Simulation summary

With LAK on r²SCAN geometries, we obtain for an O atom (bonded to 3 In; 3.39 Å from the defect) at an O vacancy (charge 0; the missing O was bonded to 3 In; nearest metals In at 1.7 Å, In at 2.0 Å, In at 2.6 Å, In at 3.8 Å and In at 3.8 Å) in am-In2O3 (remark: such values missed their lab check; a learned potential made the glass; it may ionize in a larger cell) a ¹⁷O quadrupolar coupling constant C_Q of 2.79 MHz.
Calculations on an O atom (bonded to 4 In; 3.01 Å from the defect) at interstitial H (charge +1; as a hydroxyl; nearest metals In at 2.7 Å, In at 2.8 Å, In at 2.9 Å, In at 3.0 Å and In at 3.1 Å) in amorphous 4:1:1 indium-gallium-zinc oxide with r²SCAN (remark: such values missed their lab check; a learned potential made the glass; includes a lasting rearrangement of the glass) yield a ¹⁷O quadrupolar coupling constant C_Q of 1.93 MHz and a quadrupole asymmetry parameter η of 0.61.
Calculations on an O atom (bonded to 2 In, 1 Ga and 1 Zn; 2.82 Å from the defect) at an O vacancy holding two H (charge +2; as one H on metal and a hydroxyl; the missing O was bonded to 2 Ga and 1 Zn; nearest metals Ga at 1.8 Å, Zn at 1.9 Å, Ga at 2.4 Å, In at 2.8 Å and Zn at 3.6 Å) in InGaZnO4 (amorphous, quench rate = 270 K/ps) with r²SCAN (remark: such values missed their lab check; a learned potential made the glass; includes a lasting rearrangement of the glass) yield a ¹⁷O quadrupolar coupling constant C_Q of 2.25 MHz and a quadrupole asymmetry parameter η of 0.06.
Calculations on an O atom (bonded to 1 In and 3 Zn; 2.76 Å from the defect) at an O vacancy holding two H (charge +2; as one H on metal and a hydroxyl; the missing O was bonded to 2 In and 2 Zn; nearest metals Zn at 1.8 Å, Zn at 2.3 Å, In at 2.5 Å, In at 2.6 Å and Zn at 2.8 Å) in indium zinc oxide (amorphous, 1 In per 3 Zn) with HSE06 on r²SCAN geometries (remark: such values missed their lab check; a learned potential made the glass; the sign means little, as η is near 1) yield a ¹⁷O quadrupolar coupling constant C_Q of -1.06 MHz.
With r²SCAN, we obtain for an O atom (bonded to 3 Ga; 2.94 Å from the defect) at interstitial H (charge +1; as a hydroxyl; nearest metals Ga at 2.4 Å, Zn at 2.4 Å, Ga at 2.6 Å, Ga at 3.1 Å and Ga at 3.2 Å) in gallium zinc oxide (amorphous, 5 Ga per 1 Zn) (remark: such values missed their lab check; a learned potential made the glass) a ¹⁷O quadrupolar coupling constant C_Q of 5.57 MHz and a quadrupole asymmetry parameter η of 0.28.
Calculations on an O atom (bonded to 3 In; 3.67 Å from the defect) at interstitial H (charge -1; as a hydroxyl; nearest metals In at 2.5 Å, In at 2.5 Å, In at 2.8 Å, In at 3.0 Å and In at 3.1 Å) in indium gallium oxide (amorphous, 3 In per 1 Ga) with HSE06 on r²SCAN geometries (remark: such values missed their lab check; a learned potential made the glass; it may ionize in a larger cell; metals trap two of the electrons, and in HSE06 such forms are almost never as stable as charge +1; includes a lasting rearrangement of the glass) yield a ¹⁷O quadrupolar coupling constant C_Q of 5.16 MHz.
Calculations on an O atom (bonded to 1 In, 1 Ga and 2 Zn at 1.93 to 2.13 Å) in amorphous In-Ga-Zn oxide (In:Ga:Zn = 2:1:2) (defect-free, quenched sample 2) with HSE06 on r²SCAN geometries (remark: such values missed their lab check; a learned potential made the glass) yield a ¹⁷O quadrupolar coupling constant C_Q of 0.91 MHz.
Calculations on an O atom (bonded to 2 In, 1 Ga and 1 Zn at 1.92 to 2.38 Å) in amorphous 1:1:2 indium-gallium-zinc oxide (melt-quench model no. 3, without defects) with LAK on r²SCAN geometries (remark: such values missed their lab check; a learned potential made the glass) yield a ¹⁷O quadrupolar coupling constant C_Q of 2.06 MHz.
Calculations on an O atom (bonded to 2 In and 1 Ga; 3.12 Å from the defect) at an O vacancy (charge 0; the missing O was bonded to 3 In; nearest metals In at 1.8 Å, In at 1.8 Å, In at 2.1 Å, Ga at 3.6 Å and Zn at 3.7 Å) in amorphous 3:1:2 indium-gallium-zinc oxide with r²SCAN (remark: such values missed their lab check; a learned potential made the glass) yield a ¹⁷O quadrupolar coupling constant C_Q of 4.71 MHz and a quadrupole asymmetry parameter η of 0.55.
Calculations on an O atom (bonded to 2 In and 1 Zn; 2.61 Å from the defect) at an O vacancy holding two H (charge 0; as two H on metals; the missing O was bonded to 3 In; nearest metals In at 2.0 Å, In at 2.4 Å, In at 2.5 Å, In at 2.6 Å and In at 3.1 Å) in amorphous In-Ga-Zn oxide (In:Ga:Zn = 5:1:6) with r²SCAN (remark: such values missed their lab check; a learned potential made the glass; includes a lasting rearrangement of the glass) yield a ¹⁷O quadrupolar coupling constant C_Q of 5.06 MHz and a quadrupole asymmetry parameter η of 0.72.
With LAK on r²SCAN geometries, we obtain for an O atom (bonded to 1 In and 3 Ga; 3.17 Å from the defect) at an O vacancy (charge 0; the missing O was bonded to 3 In and 1 Ga; nearest metals Ga at 1.7 Å, In at 2.0 Å, In at 2.5 Å, In at 2.7 Å and In at 3.2 Å) in amorphous In-Ga oxide (In:Ga = 1:1) (remark: such values missed their lab check; a learned potential made the glass; it may ionize in a larger cell) a ¹⁷O quadrupolar coupling constant C_Q of -2.52 MHz.
With r²SCAN, we obtain for an O atom (bonded to 1 Ga and 2 Zn at 1.83 to 1.93 Å) in amorphous 5:1:3 indium-gallium-zinc oxide (melt-quench model no. 3, without defects) (remark: such values missed their lab check; a learned potential made the glass) a ¹⁷O quadrupolar coupling constant C_Q of 4.35 MHz and a quadrupole asymmetry parameter η of 0.58.
With HSE06 on r²SCAN geometries, we obtain for an O atom (bonded to 3 In and 1 Zn; 2.71 Å from the defect) at interstitial H (charge -1; as H on metal; nearest metals Zn at 1.7 Å, Zn at 1.8 Å, In at 2.1 Å, In at 3.1 Å and In at 3.3 Å) in amorphous 2:1:1 indium-gallium-zinc oxide (remark: such values missed their lab check; a learned potential made the glass; usually not the lowest form at this charge) a ¹⁷O quadrupolar coupling constant C_Q of -3.23 MHz.
With r²SCAN, we obtain for an O atom (bonded to 1 Ga and 2 Zn; 3.28 Å from the defect) at an O vacancy (charge +2; the missing O was bonded to 3 Ga; nearest metals Ga at 2.2 Å, Ga at 2.2 Å, Ga at 2.8 Å, Ga at 3.3 Å and Zn at 3.4 Å) in gallium zinc oxide (amorphous, 2 Ga per 1 Zn) (remark: such values missed their lab check; a learned potential made the glass; includes a lasting rearrangement of the glass) a ¹⁷O quadrupolar coupling constant C_Q of -4.22 MHz and a quadrupole asymmetry parameter η of 0.68.
With HSE06 on r²SCAN geometries, we obtain for an O atom (bonded to 4 Zn; 2.56 Å from the defect) at an O vacancy holding one H (charge -1; as H on metal; the missing O was bonded to 4 Zn; nearest metals Zn at 1.8 Å, Zn at 1.9 Å, Zn at 2.1 Å, Zn at 2.7 Å and Zn at 3.1 Å) in indium zinc oxide (amorphous, 1 In per 5 Zn) (remark: such values missed their lab check; a learned potential made the glass; it may ionize in a larger cell; metals trap two of the electrons, and in HSE06 such forms are almost never as stable as charge +1) a ¹⁷O quadrupolar coupling constant C_Q of -1.77 MHz.
With r²SCAN, we obtain for an O atom (bonded to 4 Zn; 3.01 Å from the defect) at an O vacancy holding one H (charge +1; as H on metal; the missing O was bonded to 1 In and 3 Zn; nearest metals Zn at 1.7 Å, In at 2.2 Å, Zn at 2.4 Å, Zn at 2.5 Å and In at 3.3 Å) in indium zinc oxide (amorphous, 1 In per 1 Zn) (remark: such values missed their lab check; a learned potential made the glass) a ¹⁷O quadrupolar coupling constant C_Q of 2.75 MHz and a quadrupole asymmetry parameter η of 0.07.
Calculations on an O atom (bonded to 3 In and 1 Zn; 2.80 Å from the defect) at an O vacancy holding one H (charge +1; as H on metal; the missing O was bonded to 1 In, 1 Ga and 1 Zn; nearest metals Ga at 1.9 Å, Zn at 2.3 Å, In at 2.6 Å, Zn at 3.0 Å and In at 3.5 Å) in amorphous 4:2:3 indium-gallium-zinc oxide with r²SCAN (remark: such values missed their lab check; a learned potential made the glass) yield a ¹⁷O quadrupolar coupling constant C_Q of -2.30 MHz and a quadrupole asymmetry parameter η of 0.79.
With LAK on r²SCAN geometries, we obtain for an O atom (bonded to 3 In and 1 Zn at 1.97 to 2.18 Å) in amorphous In-Zn oxide (In:Zn = 2:1) (defect-free, quenched sample 1) (remark: such values missed their lab check; a learned potential made the glass) a ¹⁷O quadrupolar coupling constant C_Q of -1.30 MHz.
With HSE06 on r²SCAN geometries, we obtain for an O atom (bonded to 2 In, 1 Ga and 1 Zn at 1.91 to 2.17 Å) in amorphous In-Ga-Zn oxide (In:Ga:Zn = 2:2:1) (defect-free, quenched sample 7) (remark: such values missed their lab check; a learned potential made the glass) a ¹⁷O quadrupolar coupling constant C_Q of 1.35 MHz.
Calculations on an O atom (bonded to 2 In and 1 Ga at 1.86 to 2.17 Å) in indium gallium oxide (amorphous, 1 In per 2 Ga) (melt-quench model no. 2, without defects) with LAK on r²SCAN geometries (remark: such values missed their lab check; a learned potential made the glass) yield a ¹⁷O quadrupolar coupling constant C_Q of -3.54 MHz.
Calculations on an O atom (bonded to 2 In and 2 Zn; 3.72 Å from the defect) at interstitial H (charge -1; as a hydroxyl; nearest metals Ga at 2.5 Å, Zn at 2.6 Å, Zn at 2.6 Å, In at 2.6 Å and Zn at 2.7 Å) in amorphous 1:1:4 indium-gallium-zinc oxide with HSE06 on r²SCAN geometries (remark: such values missed their lab check; a learned potential made the glass; it may ionize in a larger cell; metals trap two of the electrons, and in HSE06 such forms are almost never as stable as charge +1) yield a ¹⁷O quadrupolar coupling constant C_Q of -3.27 MHz.
With HSE06 on r²SCAN geometries, we obtain for an O atom (bonded to 2 In and 1 Ga at 1.87 to 2.19 Å) in amorphous 10:1:1 indium-gallium-zinc oxide (melt-quench model no. 3, without defects) (remark: such values missed their lab check; a learned potential made the glass) a ¹⁷O quadrupolar coupling constant C_Q of 3.25 MHz.
With HSE06 on r²SCAN geometries, we obtain for an O atom (bonded to 1 Ga and 3 Zn; 2.73 Å from the defect) at an O vacancy (charge 0; the missing O was bonded to 1 Ga and 3 Zn; nearest metals Zn at 1.5 Å, Zn at 1.6 Å, Zn at 1.9 Å, Ga at 2.6 Å and Zn at 3.1 Å) in amorphous In-Ga-Zn oxide (In:Ga:Zn = 1:3:6) (remark: such values missed their lab check; a learned potential made the glass; includes a lasting rearrangement of the glass) a ¹⁷O quadrupolar coupling constant C_Q of -3.41 MHz.
Calculations on an O atom (bonded to 1 Ga and 2 Zn; 2.87 Å from the defect) at an O vacancy (charge 0; the missing O was bonded to 1 Ga and 2 Zn; nearest metals Ga at 1.6 Å, Zn at 1.7 Å, Zn at 2.4 Å, Zn at 2.8 Å and Zn at 2.8 Å) in gallium zinc oxide (amorphous, 1 Ga per 5 Zn) with HSE06 on r²SCAN geometries (remark: such values missed their lab check; a learned potential made the glass; the sign means little, as η is near 1) yield a ¹⁷O quadrupolar coupling constant C_Q of 3.59 MHz.